{"formula": "ordered In0.5Al0.5Ge", "sg": "P4/mmm", "xc": "rev-vdW-DF2", "average volume per atom [Å³ per atom]": 20.8}
{"formula": "La2BiO3", "sg": "C2/m", "xc": "MACE-MPA-0 (machine-learned potential)", "remark": "doubtful", "highest phonon frequency at q = 0 for the cell used in the calculation [1/cm]": 513.2}